At the hybrid DFT (HSE06) level, Cl on O's site next to Nb on Zr's site in monoclinic ZrO2 (P21/c) (charge +1, spin 1/2, on the O site with 3 Zr at a mean 2.09 Å, about C1 symmetry, nucleus: O with 1 Nb at 2.03 Å and 3 Zr at 2.16 to 2.29 Å, 2.03 Å from the atom with the most spin) shows a ¹⁷O hyperfine coupling (A_xx + A_yy + A_zz)/3 of -1.47 MHz, a ¹⁷O anisotropic HFCC A_aniso (A∥ = A_iso + 2A_aniso) of -8.05 MHz, an eQV_zz/h at the ¹⁷O nucleus of -1.00 MHz, an asymmetry parameter η of 0.74, a site spin magnetisation (Voronoi-cell integration) of 0.056 electrons and a p-orbital spin population in the atom's PAW sphere of 0.024 electrons.
According to r2SCAN on HSE06 geometries, the complex formed by a nitrogen dopant on an oxygen site and a zinc dopant on a tin site in rutile SnO₂ (charge -2, spin 1/2, about C2v symmetry, nucleus: O with 3 Sn at 2.06 to 2.09 Å, 2.96 Å from the atom with the most spin, mean of 4 alike) (remark: in a test radical the isotropic part was over 25% off the all-electron value) has a ¹⁷O hyperfine coupling (A_xx + A_yy + A_zz)/3 of -3.31 MHz and a ¹⁷O anisotropic HFCC A_aniso (A∥ = A_iso + 2A_aniso) of -2.43 MHz.